SnGeTe2 [R-3m], applied [1-100]–[0001] shear of +2.25% by GGA-PBEsol → avg. NN distance rNN 2.982 Å, distance from germanium to the closest atom in its first coordination shell 2.946 Å, largest Ge–ligand distance in the first coordination shell 2.989 Å
HfGe4SiN8 [C2/m] by HSE → calculated band gap 2.2 eV
InNaO [P4/mmm] by GGA-PBE (remark: doubtful) → atomic volume 18 A^3/atom
SrBi2Ni2O7 [C2] by PBE+U → net magnetic moment μ 0.0 μB per atom
CoPt2Ni [Pmmm] by EAM (force field) → atomic volume 13 A^3/atom
Sn2GeSi [R3m], under uniaxial strain of -2% in the [0001] direction by PET-OMAD-S (machine-learned potential) → strain energy Es 2.416 meV atom⁻¹, uniaxial normal stress (compression negative) -1.437 GPa
NaCaIn3P4 [P-43m], on the lattice of NaSrIn3P4 by PBE+D4 (remark: doubtful) → lowest ω_opt(Γ) (< 0 if imaginary) 61.86 cm⁻¹
honeycomb Na2IrO3, -3% isotropic strain within the (001) plane by GGA-PBE → net magnetic moment μ 0.2 μB per atom